Simulation summary

compound & case & method & remark & result \\
\hline
normal Ge-Ge bond near the interface between nitrided GeO$_{2}$ and Ge(001) & 1.1 Å into the Ge from interface 2 & TASK & one site in one model; one charge is only metastable; the same calculation in HSE06 missed its lab check & E$_{t}$ − E$_{v}$ (+2/0), Ge -0.94 eV \\
Al$_{2}$O$_{3}$/Ge(001) interface with a nearby oxygen vacancy & 0.6 Å into the amorphous Al2O3 from interface 2, the lower (001) face of Ge against Al2O3, at a site bonded to 1 Al + 2 Ge & HISS & one site in one model; a metastable level in HSE06; includes a wider rearrangement of the stack; not converged with the cell's size; the same calculation in HSE06 missed its lab check & E$_{t}$ − E$_{v}$ (-1/-2), Ge 0.42 eV \\